{"formula": "Hf3In4", "sg": "P4/mbm", "case": "(110) surface, 14.3 Å film", "xc": "N12", "N(E) within ~0.2 eV of EF [states/eV per atom]": 0.820}
{"formula": "S4Se2Sn2V", "sg": "C2/m, No. 12", "case": "two-dimensional crystal, 2L", "xc": "HSE06+D3(BJ)", "remark": "doubtful: this k-mesh is coarse for a metal", "CBM depth below vacuum [eV]": 6.16}
{"formula": "MgSb2Sn2", "sg": "Cmc2_1, No. 36", "case": "(010) slab, d_slab = 8.6 Å", "xc": "LDA", "CBM depth below vacuum [eV]": 4.38}
{"formula": "N7V3Zr4", "sg": "R3m, No. 160", "case": "Sc substitutional on Zr (site 2 of 4), with 8.33% scandium", "xc": "LDA", "remark": "doubtful: the cells may differ in a second way, such as a distortion that only some of them made, so their differences needn't come from the stated change", "N(E) within ~0.4 eV of EF [states/eV per atom]": 0.548}
{"formula": "Ir3Pd5", "sg": "Cmmm, No. 65", "xc": "PBEsol", "N(E) within ~0.4 eV of EF [states/eV per atom]": 1.331}
{"formula": "CaTi4O8", "sg": "R-3m", "case": "N substituting for O (site 2 of 2), 12.5% N", "xc": "HSE06", "N(E) within ~0.4 eV of EF [states/eV per atom]": 0.219}
{"formula": "Bi3Ca9N2", "sg": "P-3m1, No. 164", "case": "neutral Ca vacancy (13-fold site), relative to the pure elements, supercell of 28 atoms", "xc": "r2SCAN+SOC", "remark": "doubtful: it includes the strain energy of another functional's geometry", "defect formation enthalpy ΔHf [eV]": 0.31}
{"formula": "AlCHf2 MAX phase", "xc": "HSE06", "calculated band-gap energy [eV]": 0.00}
{"formula": "ClH2La", "sg": "R-3m, No. 166", "case": "two-dimensional crystal, 3L", "xc": "r2SCAN+D4", "calculated smallest direct gap [eV]": 3.170}
{"formula": "rhombohedral KNbO3", "sg": "R3m, No. 160", "case": "neutral O interstitial, relative to the pure elements, supercell of 35 atoms", "xc": "PBEsol", "defect formation enthalpy ΔHf [eV]": 1.40}
{"formula": "CGaV2", "sg": "P6_3/mmc, No. 194", "case": "(10-10) slab, d_slab = 10.0 Å", "xc": "r2SCAN", "N(E) within ~0.2 eV of EF [states/eV per atom]": 0.730}
{"formula": "Al5Ge", "sg": "Cmmm", "case": "neutral Al-on-Ge antisite, 36-atom cell, Ge-rich", "xc": "PBEsol", "defect formation enthalpy ΔHf [eV]": -0.36}
{"formula": "CrZn6", "sg": "I4/mmm", "case": "In substituting for Zn (site 1 of 2), 1 in 24", "xc": "HSE06", "N(E) within ~0.4 eV of EF [states/eV per atom]": 0.256, "total spin moment per cell [μ_B]": 0.093, "maximum atom-resolved spin moment [μ_B]": 3.370}
{"formula": "MgCdZnSe2S", "sg": "C2", "xc": "HSE06", "calculated band-gap energy [eV]": 2.63}
{"formula": "CMn6N2", "sg": "P-31m, No. 162", "case": "neutral Mn vacancy, supercell of 27 atoms", "xc": "LDA", "N(E) within ~0.4 eV of EF [states/eV per atom]": 1.021, "near-EF spin polarization [%]": 14.82, "total spin moment per cell [μ_B]": 29.84, "maximum atom-resolved spin moment [μ_B]": 2.011}
{"formula": "RuV2", "sg": "I4/mmm, No. 139", "case": "neutral Ru vacancy, supercell of 27 atoms", "xc": "r2SCAN", "avg. 1NN radial relaxation around the defect (+ outward, − inward) [Å]": -0.076, "largest displacement of a host atom [Å]": 0.076}
{"formula": "Ta3NbC", "sg": "C2/m", "xc": "optB88-vdW", "remark": "doubtful: it includes the strain energy of another functional's geometry", "ΔEf [eV/atom]": -0.34}
{"formula": "Al3GaY2Zn4", "sg": "P-4m2, No. 115", "case": "Hg substitutional on Ga, substitution level 1/4", "xc": "MACE-MPA-0 (machine-learned potential)", "energy of substitution [eV]": 0.51}
{"formula": "ordered In0.25Al0.75P", "sg": "Cm, No. 8", "case": "(010) slab, d_slab = 3.9 Å", "xc": "HSE06", "average nearest-neighbor distance ⟨dNN⟩ [Å]": 2.317, "distance between the top and bottom atomic planes of the slab [Å]": 2.713, "smallest interatomic separation [Å]": 2.293}
{"formula": "Ni2O5P", "sg": "Fddd, No. 70", "case": "As substitutional on P, substitution level 1/4", "xc": "r2SCAN", "N(E) within ~0.4 eV of EF [states/eV per atom]": 0.203, "total spin moment per cell [μ_B]": 0.001, "maximum atom-resolved spin moment [μ_B]": 1.444}
{"formula": "Pt7Si2Zn", "sg": "I4/mmm, No. 139", "case": "neutral Zn antisite on the Pt site (4-fold site), relative to the pure elements, supercell of 30 atoms", "xc": "PBEsol", "defect formation enthalpy ΔHf [eV]": 1.20}
{"formula": "CuGaInO4", "sg": "Cm, No. 8", "xc": "PBEsol", "magnetic moment per atom [μ_B/atom]": 0.14}
{"formula": "Cs3O4RbRh", "sg": "Cm, No. 8", "xc": "PBEsol", "average volume per atom [Å³ per atom]": 23.0}
{"formula": "Fe3Al", "sg": "P63/mmc", "case": "(0001) surface, 10.3 Å film", "xc": "PBEsol+SOC", "work function Φ [eV]": 4.89}